DFT results

With PBEsol, we obtain for a tetragonal GeS2(110) slab (#122) (9.8 Å thick film) a surface energy per unit area of 0.60 J m-2.

Calculations on a slab model of the (0001) surface of CdSnO3 (approximately 15 Å thick, indexed in the ordered unit cell, with Zn on the outermost Cd sites) with PBE+D3 yield a conduction band minimum below the vacuum level of 5.20 eV.

Calculations on neutral indium on the aluminum site (In_Al) in trigonal In2AlPSb2 (#156) (supercell size: 24 atoms) with PBEsol yield an avg. 1NN radial relaxation around the defect (+ outward, − inward) of 0.129 Å and a maximum host-atom displacement Δr_max of 0.161 Å.

With PBEsol, we obtain for rhombohedral ordered Cd0.5Zn0.5Se (#160) a mean atomic volume of 25.2 A^3/atom.

With r²SCAN, we obtain for tetragonal ThCu2Si2 (#139) a mean atomic volume of 16.5 A^3/atom.

With PBEsol, we obtain for an orthorhombic VCoSi(100) slab (#62) (8.9 Å thick film) a mean NN distance of 2.307 Å, a z_max − z_min of the slab's atomic positions of 8.623 Å and a minimum nearest-neighbour distance of 2.213 Å.

With HSE06@PBE, we obtain for a trigonal ordered In0.5Al0.5N(11-20) slab (#156) (8.3 Å thick film) a calculated band gap E_g of 2.11 eV. In the lab, In0.5Al0.5N (alloy, wurtzite, P63mc) shows an optical gap of 2.56 eV (film, sputtered on sapphire, degenerate n-type 10^20-10^21 cm-3, Burstein-Moss shifted).

Calculations on a tetragonal ZrSiO4(100) slab (#119) (7.4 Å thick film) with HSE06@PBE yield an E_vac − E_VBM of 7.08 eV.